DFT results

MgAl2O4 [Cmcm], Na substituting for Al, 12.5% Na
functional: r2SCAN
net spin magnetic moment per cell: 2 μB
largest local spin magnetic moment μ_spin: 0.557 μB

Cu2In2SiS6 [Cc], neutral indium monovacancy (site 1 of 2), 44-atom cell
functional: MS-PBEl
remark: doubtful: the moment doesn't fit the electron count, so bands are partly filled on this k-mesh
net spin magnetic moment per cell: 0.754 μB
largest local spin magnetic moment μ_spin: 0.230 μB

ordered In0.75Al0.25P0.5As0.5 [C2], neutral phosphorus-on-indium antisite (site 2 of 2), 32-atom cell
functional: r2SCAN+D3(BJ)-ATM
remark: doubtful
net spin magnetic moment per cell: 0.207 μB
largest local spin magnetic moment μ_spin: 0.028 μB

Ga2S2Se [I4_1md], tin-on-gallium substitution, 1 in 12
functional: PBEsol
net spin magnetic moment per cell: 1 μB
largest local spin magnetic moment μ_spin: 0.208 μB

ordered Sc0.5Ga0.5N [R-3m], neutral scandium monovacancy, 28-atom cell
functional: r2SCAN
remark: doubtful: the moment doesn't fit the electron count, so bands are partly filled on this k-mesh
net spin magnetic moment per cell: 2.501 μB
largest local spin magnetic moment μ_spin: 0.241 μB

CdInGaO4 [Cm], neutral indium monovacancy (6-fold site), 28-atom cell
functional: vdW-DF-cx
net spin magnetic moment per cell: 3 μB
largest local spin magnetic moment μ_spin: 0.526 μB

CuRhF6 [R-3], neutral rhodium-on-copper antisite, 32-atom cell
functional: r2SCAN-L
net spin magnetic moment per cell: 6 μB
largest local spin magnetic moment μ_spin: 0.882 μB

HfTi2SiO8 [P2], nitrogen-on-oxygen substitution (next to 1 Si), 1 in 16
functional: LDA
net spin magnetic moment per cell: 1 μB
largest local spin magnetic moment μ_spin: 0.767 μB

Cd3Ga2HfO8 [P1], silver-on-cadmium substitution (site 3 of 3), 1 in 6
functional: r2SCAN+D3(BJ)
net spin magnetic moment per cell: 1 μB
largest local spin magnetic moment μ_spin: 0.357 μB

perovskite YGaO3 [Pnma], Sr substituting for Y, 1 in 8
functional: r2SCAN+rVV10
net spin magnetic moment per cell: 1 μB
largest local spin magnetic moment μ_spin: 0.179 μB

layered perovskite strontium orthotitanate, arsenic-on-oxygen substitution (next to 1 Ti), 1 in 20
functional: PBEsol
net spin magnetic moment per cell: 1 μB
largest local spin magnetic moment μ_spin: 0.417 μB

pseudo-hollandite TlCr5S8, neutral sulfur monovacancy (site 3 of 4), 28-atom cell
functional: OFR2
remark: not the ground state
net spin magnetic moment per cell: 32 μB
largest local spin magnetic moment μ_spin: 3.379 μB

PtTeCl2 [P2_1/m], selenium-on-chlorine substitution (1-fold site), 1 in 16
functional: LDA
remark: doubtful: the moment doesn't fit the electron count, so bands are partly filled on this k-mesh
net spin magnetic moment per cell: 0.834 μB
largest local spin magnetic moment μ_spin: 0.246 μB

Rb2CuVS4 [Fddd], molybdenum-on-vanadium substitution, 1 in 4
functional: r2SCAN+rVV10
net spin magnetic moment per cell: 1 μB
largest local spin magnetic moment μ_spin: 0.612 μB

Al3B5N5P3 [Cm], neutral aluminum monovacancy (site 3 of 3), 32-atom cell
functional: r2SCAN+D3(BJ)-ATM
remark: doubtful: the moment doesn't fit the electron count, so bands are partly filled on this k-mesh
net spin magnetic moment per cell: 1.174 μB
largest local spin magnetic moment μ_spin: 0.163 μB

Y3Sc2AlN6 [C2/m], neutral Y vacancy (site 1 of 2), 36-atom cell
functional: r2SCAN+D3(BJ)-ATM
remark: doubtful: the moment doesn't fit the electron count, so bands are partly filled on this k-mesh
net spin magnetic moment per cell: 1.602 μB
largest local spin magnetic moment μ_spin: 0.313 μB

high-pressure clinoenstatite (MgSiO3) [C2/c], Sb substituting for Si, 1 in 12
functional: PBEsol
net spin magnetic moment per cell: 1 μB
largest local spin magnetic moment μ_spin: 0.201 μB

Sr2CoCuP2 [P-6m2], neutral strontium monovacancy, 24-atom cell
functional: TM
remark: doubtful
net spin magnetic moment per cell: 5.797 μB

Sr4Te3 [R-3m], neutral strontium monovacancy (6-fold site), 28-atom cell
functional: PBEsol
remark: doubtful: the moment doesn't fit the electron count, so bands are partly filled on this k-mesh
net spin magnetic moment per cell: 1.556 μB
largest local spin magnetic moment μ_spin: 0.041 μB

wurtzite-derived zinc silicon nitride, platinum-on-zinc substitution, 1 in 8
functional: TPSS
net spin magnetic moment per cell: 2 μB
largest local spin magnetic moment μ_spin: 1.044 μB

CaCu2SiS4 [I-42m], palladium-on-copper substitution, 1 in 8
functional: r2SCAN
net spin magnetic moment per cell: 1 μB
largest local spin magnetic moment μ_spin: 0.474 μB

GdCu4In [F-43m], calcium-on-gadolinium substitution, 1 in 4
functional: PBEsol
remark: doubtful
net spin magnetic moment per cell: 21 μB
largest local spin magnetic moment μ_spin: 6.784 μB

Ta2VO6 [P42/mnm], Sb substituting for V, 1 in 4
functional: PBEsol
remark: not the ground state; doubtful: the moment doesn't fit the electron count, so bands are partly filled on this k-mesh
net spin magnetic moment per cell: 8.984 μB
largest local spin magnetic moment μ_spin: 1.959 μB

CsSnSb [P6_3mc], silicon-on-antimony substitution, 1 in 8
functional: TASK
net spin magnetic moment per cell: 1 μB
largest local spin magnetic moment μ_spin: 0.144 μB

Sr2SnO4 (strontium orthostannate) [P4_2/ncm], zinc-on-tin substitution, 1 in 4
functional: PBEsol
remark: doubtful: the moment doesn't fit the electron count, so bands are partly filled on this k-mesh
net spin magnetic moment per cell: 1.778 μB
largest local spin magnetic moment μ_spin: 0.336 μB

GeSi11 [R3], neutral hydrogen interstitial, 48-atom cell
functional: PBEsol
remark: doubtful
net spin magnetic moment per cell: 0.197 μB
largest local spin magnetic moment μ_spin: 0.008 μB

Ba3ZnN2O [P4/mmm], germanium-on-nitrogen substitution, 1 in 8
functional: LDA
remark: doubtful: the moment doesn't fit the electron count, so bands are partly filled on this k-mesh
net spin magnetic moment per cell: 0.559 μB
largest local spin magnetic moment μ_spin: 0.235 μB

BaSr2Hf3O9 [P4/mmm], yttrium-on-hafnium substitution (site 1 of 2), 1 in 6
functional: r2SCAN+D3(BJ)
net spin magnetic moment per cell: 0.950 μB
largest local spin magnetic moment μ_spin: 0.104 μB

Cs2ScAgF6 [Fm-3m], neutral Ag vacancy, 40-atom cell
functional: MS0
net spin magnetic moment per cell: 1 μB
largest local spin magnetic moment μ_spin: 0.252 μB

Rb2PdF2Cl2 [Cmmm], selenium-on-chlorine substitution, 1 in 8
functional: r2SCAN+D3(BJ)-ATM
net spin magnetic moment per cell: 1 μB
largest local spin magnetic moment μ_spin: 0.439 μB

In4Al3N7 [I-4m2], lead-on-indium substitution (site 1 of 2), 25% Pb
functional: LC-ωPBE
remark: doubtful
net spin magnetic moment per cell: 0.250 μB
largest local spin magnetic moment μ_spin: 0.102 μB

BaV3O8 [P2_1/m], potassium-on-barium substitution, 1 in 4
functional: r2SCAN
net spin magnetic moment per cell: 3 μB
largest local spin magnetic moment μ_spin: 0.569 μB